Computed values

4H-carborundum (#186), W interstitial, 4H polytype, charge +3, spin 1/2, about Cs symmetry, nucleus: C with 4 Si at 1.77 to 1.90 Å, 4.09 Å from the atom with the most spin, mean of 2 alike / HSE06 / isotropic ¹³C hyperfine coupling a 9.04 MHz / axial ¹³C hyperfine coupling b (A∥ = a + 2b) 1.67 MHz / net spin on the atom (in its Voronoi cell) 0.013 electrons / net s spin on the atom (in its PAW sphere) 0.002 electrons / net p spin on the atom (in its PAW sphere) 0.008 electrons